First-principles data

## GeNTe [C2/m], (11-1) surface, ending in Te over Ge, from the bulk band edges
HSE06 results
ionization energy: 4.57 eV

## beta-Si3N4 [No. 176], Ge-Si pair (Ge_Si–Si_N)
HSE06 results
remark: Ge_Si–Si_N can rearrange into a lower defect
transition level above valence band (+3/+2): 1.10 eV
transition level below conduction band (+3/+2): 4.68 eV

## cubic Ca3PI3 [No. 214], (3 1 0) slab, outermost layer half a layer of Ca2P2I2, subsurface Ca
r²SCAN+rVV10 results
outer atoms move out from slab middle (Ca): -0.04 Å
outer atoms move out from slab middle (P): -0.13 Å
outer atoms move out from slab middle (I): 0.14 Å

## triclinic Pb2Se5 [No. 1], (1 0 0) slab, outermost layer Se, subsurface Pb, from the bulk band edges
HSE06 results
electron affinity: 3.96 eV

## PKU-5 (Al4B6O15), Ni on Al's site, site 3a at 0 0 0
r²SCAN with HSE06 band edges results
unpaired electrons (charge +1): 0.00
unpaired electrons (charge 0): 1
unpaired electrons (charge -1): 2
unpaired electrons (charge -2): 1

## hexagonal Co3GaGe2 [No. 191], (10-10) slab, outermost layer half a layer of CoGa, subsurface Ge
r2SCAN results
moment within spheres of topmost atoms (Co): 1.54 μB

## Ca3IrO6 [P21/c], (10-1) surface, ending in O over O, from the bulk band edges
HSE06 results
electron affinity: 4.94 eV

## β-Lu2Si2O7, Zr replacing Lu
HSE06 results
emission width at 300 K (hole capture at charge 0): 0.73 eV

## tetragonal LaCrAsO [No. 129], (0 0 1) slab, outermost layer La, subsurface 2 O
r2SCAN results
work function: 3.15 eV

## orthorhombic CsCuBr3 [No. 20], (0 1 1) slab, outermost layer Br, subsurface Cu (out of CuBr), half a layer of Br, Br (out of CuBr) and Br, from the bulk band edges
HSE06 results
electron affinity: 5.44 eV

## orthorhombic ordered Ba1.5Ca0.5Si [No. 72], excess electron self-trapped as a small polaron
r2SCAN results
remark: no self-trapped carrier was found
trapping energy: 0.00 eV

## rhombohedral Ba3W2O9 [No. 167], (10-11) slab, outermost layer O (out of BaO2), subsurface BaO (out of BaO2) and O, from the bulk band edges
r2SCAN results
electron affinity: 2.56 eV

## ε-Cu3Sn [No. 59], neutral Sn vacancy defect, Sn-rich
r2SCAN results
remark: ends as Cu on Sn's site beside a vacancy of Cu
unrelaxed formation energy: 1.87 eV
change of net moment: 0.0 μB

## orthorhombic GdGa [No. 63], (0 0 1) slab, outermost layer GdGa, subsurface GdGa
r2SCAN results
moment within spheres of topmost atoms (Gd): 7.27 μB

## tetragonal Sr4Bi2O [No. 139], (1 0 1) slab, outermost layer half a layer of SrO, subsurface Sr, from the bulk band edges
r²SCAN+rVV10 results
ionization energy: 2.60 eV

## tetragonal TiNbN2 [No. 123], (1 1 0) slab, outermost layer TiNbN2, subsurface TiNbN2
r2SCAN results
tensile surface stress averaged over directions: 5.1 N/m

## cubic Mg2Sn, neutral Sn vacancy defect, Sn-rich
r2SCAN results
change of net moment: 0.0 μB

## monoclinic ordered Sc0.25Ga0.75N [No. 8], Ga vacancy defect, 2a site (0.5, 0, 0.49), most favorable growth conditions for the defect
r²SCAN with HSE06 band edges results
remark: further charges may be stable
formation energy with Fermi level in mid gap: 6.92 eV

## tetragonal YNi2B2C [No. 139], neutral B vacancy defect, B-rich
r2SCAN results
formation energy: 2.21 eV

## rhombohedral K2Ge(IO3)6 [No. 148], Ga replacing Ge
r²SCAN with HSE06 band edges results
zero phonon line (electron capture at charge 0): 3.65 eV
relaxation energy (electron capture at charge 0): 1.53 eV
mean phonon energy (electron capture at charge 0): 46 meV
lower bound on the Huang Rhys factor (electron capture at charge 0): 33.4
classical barrier to nonradiative capture (electron capture at charge 0): 0.74 eV
emission peak if radiative (electron capture at charge 0): 2.12 eV

## zinc-blende SiGe [F-43m], vacancy of Ge next to interstitial F, an ordered alloy
HSE06 results
remark: v_Ge–F_i can rearrange into a lower defect; v_Ge(0) can rearrange into a lower defect; F_i can rearrange into a lower defect
binding energy (positive if they attract) (v_Ge(0) + F_i(-1) → v_Ge–F_i(-1)): 2.87 eV

## C40H26K2O8 [C2/c], (100) surface, ending in half a plane of KH over O
r²SCAN+rVV10 results
surface energy: 0.65 J/m2

## beta-GaSe [No. 194]
r²SCAN+rVV10 results
energy above hull: 0.0 meV/atom
cohesive energy: 3.54 eV/atom
density: 5.02 g/cm³
experiment: density = 5.03 g/cm³ (hexagonal)

## berlinite (AlPO4) [No. 152], Li interstitial defect, in the growth regime where the defect forms most readily
r²SCAN with HSE06 band edges results
remark: further charges may be stable
formation energy with Fermi level at valence band top (charge +1): -3.49 eV
formation energy with Fermi level at valence band top (charge 0): 2.46 eV